Computed values

| formula | space group | case | lab value | functional | remark | electron band mass [m0] |
|---|---|---|---|---|---|---|
| K2CdGe | Cmcm | - | - | DFT-r2SCAN | doubtful: the gap is so narrow that the bands may be inverted | 0.57 |
| K2TaNbO6 | Cm | +2% uniaxial strain along [001] | - | DFT-HSE06 | doubtful | 0.58 |
| monoclinic Ge₄N₈SiSn | Pm, #6 | +3.6% shear, axes [100] and [010] | - | mBJ | - | 0.32 |
| tetragonal Lu₂O₅Sr₂ | P4/mmm, #123 | - | - | DFT-PBEsol | - | 0.36 |
| scheelite-type yttrium vanadate | - | (100) plane strained biaxially by +2.4%, remaining dimensions unchanged | - | DFT-r2SCAN | doubtful | 3.01 |
| trigonal Na₂Sb₂Th | P3̄m1, #164 | +0.75% shear, axes [11̄00] and [112̄0] | - | DFT-r2SCAN | doubtful | 0.64 |
| rhombohedral MgSeTeZn | R3m, #160 | - | - | AM05 | - | 0.11 |
| triclinic C₄H₁₅B₁₁Br₆Ge | P1̄, #2 | - | - | r²SCAN+D3(BJ) | - | 1.00 |
| CaPdO3 | P63mc | on the lattice of CaNiO3 | - | r²SCAN+rVV10 | - | 1.04 |
| B7P2AsSb4 | R3m | - | - | DFT-r2SCAN | - | 0.40 |
| monoclinic Al₄AsBiPSb | Pm, #6 | - | - | mBJ | doubtful | 0.20 |
| YVNi2Sn2 | R3m | - | - | LAK | - | 0.79 |
| monoclinic Pt₂S₈SnTi | C2/m, #12 | +1.6% uniaxial deformation along [001] | - | GFN1-xTB (tight binding) | doubtful | 1.75 |
| Ba2PbTe3 | P-3m1 | +2% biaxial strain in the (0001) plane, other dimensions held | - | DFT-r2SCAN | - | 0.30 |
| hemusite (Cu₆MoS₈Sn) | - | +3.6% shear, axes [110] and [001] | - | DFT (LDA) | doubtful: the differences between the cells may be largely numerical noise or rounding | 0.19 |
| tetragonal In₂MgN₄Si | I4̄2m, #121 | +1.6% equibiaxial strain in (001) | - | DFT-PBEsol | - | 0.18 |
| orthorhombic Na₂Se₃Si | Cmc2₁, #36 | +1% equibiaxial strain in (001) | - | DFT-HSE06 | - | 0.30 |
| C6H4INO | P21 | - | - | r²SCAN+D3(BJ) | doubtful | 2.95 |
| rhombohedral KLiPTl | R3m, #160 | - | - | PBEsol+D3(BJ) | - | 0.32 |
| monoclinic C₆H₁₈Br₂N₂Pd | C2/m, #12 | - | - | r²SCAN+rVV10 | doubtful | 0.73 |
| monoclinic potassium chloroaurate (KAuCl₄) | P2₁/c, #14 | +1.6% uniaxial deformation along [010] | - | WC | - | 0.94 |
| MgCdZn4Se6 | P3m1 | -2.25% uniaxial strain along [1-100] | - | DFT-HSE06 | - | 0.14 |
| wurtzite cadmium(II) telluride | P6₃mc, #186 | +1.6% equibiaxial strain in (101̄0) | unstrained CdTe (zincblende, F-43m): electron mass 0.11 m_e (300 K) | DFT-r2SCAN | - | 0.09 |
| tetragonal caesium lead bromide (CsPbBr₃) | P4/mbm, #127 | +1.2% equibiaxial strain in (001) | - | DFT-r2SCAN | - | 0.25 |
| C2H3AgClN | P21/m | at 0.5 GPa | - | HSE06+D3 | - | 1.78 |
| orthorhombic Pb₃Se₂Sn₂Te₃ | Imm2, #44 | - | - | DFT-r2SCAN | - | 0.13 |
| tetragonal FNbO₃Rb₂ | I4mm, #107 | - | - | LAK | doubtful | 0.49 |
| K2BaPb2Te4 | C2/m | - | - | AM05 | - | 0.19 |
| vacancy-ordered double perovskite Rb2SeBr6 | Fm-3m | +2.4% uniaxial strain along [111] | - | TASK | doubtful | 0.60 |
| tetragonal GaKS₄Si | I4̄, #82 | - | - | BEEF-vdW | doubtful | 0.62 |
| tetragonal gallium mononitride (GaN) | P4₂/mnm, #136 | - | GaN (phase not stated): electron mass 0.2 m_e (isotropic, conduction band minimum) | DFT (LDA) | - | 0.18 |
| triclinic Ba₄Br₂C₂ClIN₄ | P1, #1 | - | - | DFT-r2SCAN | - | 0.50 |